Simulation summary

one adsorbed Ta atom on an Al(111) substrate / r²SCAN+rVV10 / adatom–Al bond length (shortest) at the lowest-barrier diffusion transition state 2.40 Å / height h at the TS of the most favorable hop, above the top atom of the clean surface 1.61 Å / adatom spin moment magnitude (Hirshfeld) at the lowest-barrier hopping saddle point 0.89 Bohr magnetons